TiHfMgSrO6 [Pmmm]; hybrid DFT (HSE06) (remark: doubtful: it includes the strain energy of another functional's geometry); energy of mixing from Sr2HfTiO6 and Mg2HfTiO6 in the P4/mmm structure: 2.921 meV/atom